Calculated properties

Within LDA, Ga2TeSe (space group R3m) (remark: without LO-TO splitting) is found to have a top optical phonon of 299 cm-1.